First-principles data

HgGeSe in P2$_1$/m, (10$\bar{1}$) face by r²SCAN+rVV10 -> work function φ 4.38 eV
ScTi$_2$N$_3$ in C2/m by r²SCAN -> volume 10.0 A^3/atom
NaAg3HfTe4 in P-43m by r²SCAN -> formation energy per atom -0.58 eV per atom
Ca2CdP2 in Cmc21 by an independent-particle absorption spectrum (r²SCAN, shifted to HSE06's gap) -> calculated energy of the absorption threshold above the fundamental gap 0.22 eV
SrNi$_4$O$_8$ in R$\bar{3}$m by Meep, on r²SCAN+U with the gap of HSE06 -> wire-grid polarizer extinction ratio at 248 nm 25.4 dB, transmission of the wire grid at 248 nm 44 %
Sc$_2$GaS in Cmcm by Boltzmann equation in r²SCAN+rVV10 (remark: without scattering by electrons; metallic, and in good metals electrons carry most of the heat; the lattice part leaves out scattering by electrons, so may be too high) -> r2SCAN Boltzmann-transport lattice thermal conductivity anisotropy (highest/lowest direction) at 300 K 1.90, minimum over directions of the lattice thermal conductivity κ$_l$ at 300 K from r2SCAN Boltzmann transport 8.23 W m⁻¹ K⁻¹, average κ$_L$ at 300 K (BTE, r2SCAN) 12.51 W m⁻¹ K⁻¹, r²SCAN+rVV10 κ$_l$,avg at T = 300 K and grain size d = 20 nm 4.35 W m⁻¹ K⁻¹
Na$_3$SbO$_4$ in P2/c, (10$\bar{1}$) face by r²SCAN+rVV10 -> ionization potential 5.39 eV
MgHg2O3 in Cmc21 by r²SCAN -> net magnetic moment μ 0.00 Bohr magnetons per atom
TmMg$_3$Au$_2$ in Pmc2$_1$ by r²SCAN, for the best-conducting or the mean polarisation -> lowest plasmon energy (best-conducting or mean polarization) 11.85 eV
Rb$_3$Se$_2$S in P$\bar{6}$2m, (10$\bar{1}$0) face by r²SCAN+rVV10 -> surface energy σ 0.39 J/m²
CrFe$_{11}$Si$_4$ in P4mm by r²SCAN (remark: the magnetic order is undecided) -> maximum atomic magnetic moment μ$_{max}$ 2.80 μB, saturation magnetic polarisation J$_s$ 0.00 T, absolute DOS spin polarization at E$_F$ 0.00 %, energy advantage of parallel spin alignment over the best alternative arrangement -9.9 meV per magnetic atom
Zn3Sn2O7 in Cmc21 by r²SCAN -> net magnetic moment μ 0.00 Bohr magnetons per atom